Calculated properties

DFT-r2SCAN gives Ca2Co4Ge3P (P4mm) a ρ of 6.06 g/cm3, an energy relative to competing phases of 0 meV per atom, a cohesive energy per atom of 4.32 eV per atom and an electronic density of states at the Fermi level N(EF) of 0.40 per eV per atom. r2SCAN+rVV10 predicts that orthorhombic La3Si2Zn (Pnma) has a ρ of 5.69 g/cm3, an energy relative to competing phases of 21 meV per atom, a cohesive energy per atom of 4.67 eV per atom and an electronic density of states at the Fermi level N(EF) of 0.47 per eV per atom. DFT-r2SCAN predicts that tetragonal EuGd2S4 (I-42d) has a ρ of 6.43 g/cm3, an energy relative to competing phases of 23 meV per atom and a cohesive energy per atom of 5.53 eV per atom. DFT-r2SCAN predicts that κ-Ga2O3 (Pna21) has a ρ of 6.13 g/cm3 and a cohesive energy per atom of 4.91 eV per atom. As measured, Ga2O3 (C2/m) has a cohesive energy of 4.94 eV per atom (heats of formation). As measured, Ga2O3 (α, R-3c) has a density of 6.44 g/cm³ (X-ray density). DFT-r2SCAN predicts that cubic Nb3W5 (Im-3m) has a ρ of 15.04 g/cm3, an energy relative to competing phases of 13 meV per atom, a cohesive energy per atom of 7.44 eV per atom and an electronic density of states at the Fermi level N(EF) of 0.44 per eV per atom. DFT-r2SCAN predicts that orthorhombic AlO6Y3 (Pnnm) has a ρ of 5.64 g/cm3, an energy relative to competing phases of 129 meV per atom and a cohesive energy per atom of 6.93 eV per atom. r2SCAN+rVV10 gives Sr3Ge2O7 (I4/mmm) a ρ of 5.97 g/cm3, an energy relative to competing phases of 41 meV per atom and a cohesive energy per atom of 5.46 eV per atom. DFT-r2SCAN gives monoclinic double perovskite strontium yttrium niobate a ρ of 5.34 g/cm3, an energy relative to competing phases of -34 meV per atom and a cohesive energy per atom of 6.51 eV per atom. DFT-r2SCAN gives cubic F6MgU (Fm-3m) a ρ of 4.32 g/cm3, an energy relative to competing phases of 48 meV per atom and a cohesive energy per atom of 5.46 eV per atom. r2SCAN+U gives orthorhombic BaMn2O4 (Pbcn) a ρ of 5.18 g/cm3 and an energy relative to competing phases of 4 meV per atom. DFT-r2SCAN predicts that CaRh2O4 (Pnma) has a ρ of 6.79 g/cm3, an energy relative to competing phases of -45 meV per atom and a cohesive energy per atom of 5.12 eV per atom. DFT-r2SCAN gives In2CS (I-42d) a ρ of 5.48 g/cm3, an energy relative to competing phases of 359 meV per atom and a cohesive energy per atom of 3.84 eV per atom.